First-principles data

| Formula | Symmetry | System | Theory | Remark | Result | experimental value |
|---|---|---|---|---|---|---|
| ZnAg₂Mn₂O₆ | R3̄ | - | DFT-HSE06 | - | largest spin moment on one atom 3.039 μB | - |
| Pd3Ni13 | P-6m2 | at 5 GPa | SOGGA | - | density of states within about 0.4 eV of the Fermi level 1.560 states/eV per atom; spin polarisation near the Fermi level -62.26 %; largest spin moment on one atom 0.686 μB | - |
| SrMg₂Cd₂ | I4/mmm | - | MS-PBEl | - | volume 28.0 Å³ per atom | - |
| Pt₆In₈Si | R3̄ | - | PET-MAD-S 1.6 (machine-learned potential) | - | formation energy -0.58 eV per atom | - |
| K₃OsS₄ | I4/mmm | lattice fixed to that of Rb₃OsS₄ | DFT-r2SCAN | - | mean distance to the nearest neighbour 2.689 Å; mean distance from the K site to its first shell of neighbours 3.496 Å | - |
| LaLuAsBi | R3m | - | DFT-PBEsol | - | volume 28.4 Å³ per atom | - |
| SnHg4S2Te3 | I4mm | - | PET-OMAD-S (machine-learned potential) | without LO-TO splitting | highest zone-center phonon frequency 278 cm⁻¹ | - |
| C₂ZnN₂S₂ | C2/m | at 0.5 GPa | r2SCAN+rVV10 | - | volume 16.0 Å³ per atom | - |
| Ni6ZnIn | P-6m2 | - | PET-OMat-S (machine-learned potential) | - | lowest optical phonon at the zone centre (negative if imaginary) 92.35 cm⁻¹ | - |
| Pd₂CuSn | P4/mmm | - | DFT-r2SCAN | - | lattice constant a 4.011 Å; lattice constant c 3.816 Å; density 10.69 g/cm³; mean distance to the nearest neighbour 2.768 Å; shortest distance from Pd to its first shell of neighbours 2.768 Å; longest distance from Pd to its first shell of neighbours 2.836 Å | Pd2CuSn (cabriite): density = 10.7 g/cm³ |
| C₆H₁₂N₂PdS₄ | P1̄ | at 1.5 GPa | rVV10 | doubtful | mean electron effective mass 4.90 electron masses | - |
| HgMnSeTe | P-4m2 | - | PBEsol+SOC | not the ground state | density of states within about 0.2 eV of the Fermi level 0.096 states/eV per atom; largest spin moment on one atom 4.289 μB; largest orbital moment on one atom, in size 0.030 μB | - |